DFT results

Compound, Symmetry, System, Method, Least direct gap by G0W0 from HSE06 [eV], Excess of the least direct gap over the band gap by G0W0 from HSE06 [eV]
HgGaSbTe, R3m, start: HSE06, G0W0 from HSE06, 0.33, 0.00
PbSe2, Fd-3m, start: HSE06, G0W0 from HSE06, 0.47, 0.16